DFT results

## bare Cu(111), ordered monolayer of the thiol C12H10S (R-SH → RS* + ½ H2, R = biphenyl-4-yl), 3.64 molecules per nm², 1 per cell
optB88-vdW on rev-vdW-DF2 geometries results
remark: this kind of calculation missed its lab check; without the metal adatoms that real thiolates bind; such changes were mostly too negative; noisy by about 0.05 eV
work function change upon coating: -0.94 eV